* Sn3ZnO4 (space group Pmm2), Pmm2 order with 45% unlike pairs: PBE+D3(BJ) configurational energy relative to the ordered Pmm2 structure containing 35% unlike pairs -0.001 meV atom⁻¹